DFT results

| Formula | Space group | Case | Method | Result |
|---|---|---|---|---|
| Rh₂Mg₃Sb₄ | No. 146 | - | r2SCAN+rVV10 | magnetization M 0.0 μ_B/atom |
| Mo₂Ti₆Ge | No. 148 | - | r2SCAN meta-GGA | ρ_calc 6.25 g/cc; formation energy with respect to competing phases 122 meV per atom; atomization energy per atom 4.96 eV per atom; N(E_F) 1.11 per eV per atom |
| ordered Cs₁.₅Rb₀.₅PbSn₀.₅Si₀.₅ | No. 9 | start: r²SCAN | G0W0@r2SCAN | min. E_g^dir (G0W0, r2SCAN start) 1.72 eV; E_g,dir − E_g (G0W0 on r2SCAN) 0.10 eV |
| NiTiTe4 | P21/m | - | r2SCAN+rVV10 | ρ_calc 6.67 g/cc; formation energy with respect to competing phases 44 meV per atom; atomization energy per atom 3.80 eV per atom; N(E_F) 0.38 per eV per atom |
| SrZn3O4 | P3121 | - | r2SCAN meta-GGA | ρ_calc 5.50 g/cc; atomization energy per atom 4.15 eV per atom |
| GeV₂O₇ | No. 167 | - | r2SCAN meta-GGA | magnetization M 0.0 μ_B/atom |
| Rh(NO2)3 | P63 | - | r2SCAN meta-GGA | ρ_calc 2.79 g/cc; formation energy with respect to competing phases 20 meV per atom; atomization energy per atom 4.04 eV per atom |
| MoAgPO₄F₂ | No. 82 | - | r2SCAN+rVV10 | E(lowest non-FM order) − E(FM) -3.6 meV per magnetic atom |